Simulation summary

Compound & Space group & Case & Theory & Calculated VBM–CBM gap [eV] \\
\hline
K2GeF6 & Fm-3m & (111) surface, 14.2 Å film & hybrid DFT (HSE06) & 8.7 \\
SrMg₃C₈ & Cm & - & HSE12s & 3.6 \\
CaY₄Pt₅ & - & (101) film, approximately 10 Å thick, {510} in cubic notation, with nickel replacing the outermost platinum & N12 & 0.0 \\
K₃Cl₂I & P3̄m1 & (112̄0)-oriented surface, 11.4 Å thick layer & rVV10 & 3.3 \\
SrAuBi₂ & - & (100) film, ~7 Å thick, indexed on the ordered crystal's axes & SCAN+rVV10 & 0.0 \\
AgCuO₂ & P2₁/c & (010)-oriented surface, 8.2 Å thick layer & r2SCAN+D4+SOC & 0.0 \\
AuCrTe₂ & R3̄m & (101̄0)-oriented surface, 5.7 Å thick layer & hybrid DFT (HSE06) & 0.0 \\
Cu4SiGeSe6 & Cm & - & vdW-DF-cx & 0.3 \\
La3Ir3Ga2 & Cmcm & (110) surface, 7.8 Å film & hybrid DFT (HSE06) & 0.0 \\
Nb₂WSi₂ & P4/mbm & - & HISS+SOC & 0.0 \\
MgTl2SiTe2Se2 & C2 & - & hybrid DFT (HSE06) & 1.3 \\
Hg₂Mg₅CdTe₈ & Pm & - & HSEsol & 1.4 \\
Zr3PtRhPdAlIn2 & Pm & - & hybrid DFT (HSE06) & 0.0 \\
V₅Ru₆Zn & Cmmm & (010)-oriented surface, 6.3 Å thick layer & hybrid DFT (HSE06) & 0.0 \\
CoPt2Cu & R3m & (11-20) surface, 4.0 Å film & DFT (PBEsol) & 0.0 \\
Ti₂Nb₃Ru₅ & C2/m & (100)-oriented surface, 6.5 Å thick layer & hybrid DFT (HSE06) & 0.0 \\